When IrNi<sub>3</sub>(110) (P4/mmm) (slab thickness = 9.2 Å) is calculated with HSE06, the calculated band gap E<sub>g</sub> is 0.00 eV.